Simulation summary

[HISS] tetragonal HfZrIn in P4/nmm: volume = 23 Å³/atom
[PBEsol+DMFT] tetragonal MoFe2InN in P4/mmm: largest lasting moment of a d shell in the paramagnet = 1.738 μB, largest instantaneous moment of a d shell = 2.279 μB